Computed values

- orthorhombic Sc3CAs in Cmcm, #63, La_Sc (14-fold site), 16.7% La: r²SCAN electronic DOS in a window of about ±0.4 eV centered on the Fermi energy 0.733 states/eV per atom
- cubic TiFe2Ir in F-43m, #216, Au_Ir, 1 in 8: r²SCAN (remark: doubtful) electronic DOS in a window of about ±0.4 eV centered on the Fermi energy 0.495 states/eV per atom, near-EF spin polarization -12.40 %, total spin magnetic moment of the cell 40.07 μ_B, largest atomic spin magnetic moment 3.162 μ_B
- L12 TiCo3 in Pm-3m, #221, Fe_Co, 1 in 24: PBEsol electronic DOS in a window of about ±0.4 eV centered on the Fermi energy 1.344 states/eV per atom, near-EF spin polarization -13.70 %, total spin magnetic moment of the cell 6.255 μ_B, largest atomic spin magnetic moment 1.526 μ_B
- TaSe2 in P-6m2, Sr substituting for Ta (site 3 of 3), 1 in 16: rev-vdW-DF2 electronic DOS in a window of about ±0.4 eV centered on the Fermi energy 0.630 states/eV per atom
- monoclinic PdNb2TeSe5 in Cm, #8: r2SCAN+rVV10 electronic DOS in a window of about ±0.4 eV centered on the Fermi energy 0.184 states/eV per atom, PdNb2Se6–PdNb2Te6 mixing energy (C2/m endmembers as reference) -4.472 meV/atom
- trigonal PdAu3Ag5Sn3 in P3m1, #156, neutral Vac_Pd, 48-atom cell: GAM electronic DOS in a window of about ±0.4 eV centered on the Fermi energy 0.337 states/eV per atom
- triclinic Sc9NbGe6 in P1, #1, middle pair: HSE12s (remark: doubtful: the average over energy may be far from the value at the Fermi level itself, and can even change the other way) electronic DOS in a window of about ±0.4 eV centered on the Fermi energy 0.463 states/eV per atom
- monoclinic WP2 in C2/m, #12: MS1 electronic DOS in a window of about ±0.4 eV centered on the Fermi energy 0.303 states/eV per atom
- γ-TiAl: r²SCAN electronic DOS in a window of about ±0.4 eV centered on the Fermi energy 0.807 states/eV per atom
- Hf3Nb4C2N5 in Cm, neutral Hf vacancy (site 2 of 3), 42-atom cell: r2SCAN+SOC electronic DOS in a window of about ±0.4 eV centered on the Fermi energy 0.297 states/eV per atom
- TaNbMoP3 in Amm2, neutral P vacancy (next to 2 Nb and 4 Ta), 30-atom cell: HSEsol electronic DOS in a window of about ±0.4 eV centered on the Fermi energy 0.306 states/eV per atom
- LaRhNiSi2 in I-4m2: PBEsol electronic DOS in a window of about ±0.4 eV centered on the Fermi energy 0.789 states/eV per atom
- rock-salt InAs in Fm-3m, #225, W_In, 1 in 16: r²SCAN electronic DOS in a window of about ±0.4 eV centered on the Fermi energy 0.409 states/eV per atom
- triclinic AuSn3Sb in P1, #1, neutral O_i, 30-atom cell: MS-PBEl electronic DOS in a window of about ±0.4 eV centered on the Fermi energy 0.421 states/eV per atom
- triclinic ordered Tl2S0.5Se0.5 in P-1, #2: r2SCAN-L electronic DOS in a window of about ±0.4 eV centered on the Fermi energy 0.073 states/eV per atom
- Hf2CSe MAX phase: TM electronic DOS in a window of about ±0.4 eV centered on the Fermi energy 0.214 states/eV per atom
- rhombohedral Sc7Cl12 in R-3, #148, Zr_Sc (6-fold site), 1 in 14: PBEsol electronic DOS in a window of about ±0.4 eV centered on the Fermi energy 0.688 states/eV per atom
- trigonal Hf6BGe2 in P31m, #157: optB86b-vdW electronic DOS in a window of about ±0.4 eV centered on the Fermi energy 0.695 states/eV per atom
- tetragonal IrRh6Zn in P4/mmm, #123, neutral Vac_Rh (next to 8 Rh and 4 Zn), 32-atom cell: PBEsol electronic DOS in a window of about ±0.4 eV centered on the Fermi energy 1.101 states/eV per atom
- trigonal LaInAl in P31m, #157, neutral Al_i, 27-atom cell: LDA (remark: doubtful: the cells may differ in a second way, such as a distortion that only some of them made, so their differences needn't come from the stated change) electronic DOS in a window of about ±0.4 eV centered on the Fermi energy 0.476 states/eV per atom
- Pu2C3-type Gd2C3, Ba_Gd, 6.25% Ba: PBEsol electronic DOS in a window of about ±0.4 eV centered on the Fermi energy 0.492 states/eV per atom, near-EF spin polarization -39.44 %, total spin magnetic moment of the cell 104.5 μ_B, largest atomic spin magnetic moment 6.894 μ_B
- cubic PdP3 in Im-3, #204, S_P, 1 in 24: r2SCAN-L electronic DOS in a window of about ±0.4 eV centered on the Fermi energy 0.385 states/eV per atom
- VRu4Ge3 in I4/mmm: GAM electronic DOS in a window of about ±0.4 eV centered on the Fermi energy 0.547 states/eV per atom, near-EF spin polarization 57.13 %, largest atomic spin magnetic moment 0.973 μ_B
- monoclinic Hf5C3Sn2 in C2/m, #12, neutral Vac_Hf (site 3 of 3), 30-atom cell: r²SCAN electronic DOS in a window of about ±0.4 eV centered on the Fermi energy 0.288 states/eV per atom
- HfTiMoCu in P4mm, neutral Mo vacancy, 32-atom cell: optPBE-vdW electronic DOS in a window of about ±0.4 eV centered on the Fermi energy 0.964 states/eV per atom
- Ba2TiMnSe6 in P-3m1: HSE06 electronic DOS in a window of about ±0.4 eV centered on the Fermi energy 0.200 states/eV per atom, near-EF spin polarization 52.11 %, largest atomic spin magnetic moment 3.530 μ_B
- monoclinic MgPt2Si2 in C2/m, #12, neutral C_i, 30-atom cell: HSE06 electronic DOS in a window of about ±0.4 eV centered on the Fermi energy 0.208 states/eV per atom
- monoclinic Zr2HfTaC2N2 in C2/m, #12: r²SCAN electronic DOS in a window of about ±0.4 eV centered on the Fermi energy 0.282 states/eV per atom
- monoclinic La3Ag5Zn6 in C2/m, #12, neutral Vac_Zn (8-fold site), 28-atom cell: HSE06 electronic DOS in a window of about ±0.4 eV centered on the Fermi energy 0.511 states/eV per atom
- monoclinic Hf4Ti4Al15Ga in Cm, #8, far pair: PBEsol electronic DOS in a window of about ±0.4 eV centered on the Fermi energy 0.430 states/eV per atom, pair interaction energy (negative = attractive) -0.011 eV
- tetragonal Pt3Cu2Al3 in P4mm, #99, Au_Cu (next to 8 Al and 4 Pt), 1 in 8: HSEsol electronic DOS in a window of about ±0.4 eV centered on the Fermi energy 0.277 states/eV per atom
- cubic Pd3Sb2S2 in I213, #199: vdW-DF electronic DOS in a window of about ±0.4 eV centered on the Fermi energy 0.282 states/eV per atom